Calculated properties

| Crystal | Symmetry | System | Method | Remark | Result |
|---|---|---|---|---|---|
| AgSbS | C2/m | - | PET-MAD-S 1.6+D3(BJ) (machine-learned potential) | - | atomic volume 23.7 Å3/atom |
| RbMg4P2As | P4/mmm | uniaxial [100] strain of +3.6%, laterally clamped | GGA-PBEsol | - | lowest zone-centre optic mode frequency (negative when imaginary) 17.76 cm^-1 |
| LaZnAl | Imm2 | +1% (001) biaxial strain | SevenNet-0 (machine-learned potential) | without LO-TO splitting | highest Γ-point phonon frequency 220 cm^-1 |
| RhCuGa2 | I-4m2 | on the lattice of CoCuGa2 | LDA | - | density of states N(E) averaged over approximately EF ± 0.2 eV 0.220 states/eV per atom; avg. Fermi velocity vF 8.450 10⁵ m/s |